With HSE06, we obtain for In3Ga5Al2As2Sb8 [Pm] (remark: doubtful: it includes the strain energy of another functional's geometry) an energy of mixing from In4AlAsSb4 and Ga4AlAsSb4 in the R3m structure of 18.62 meV/atom.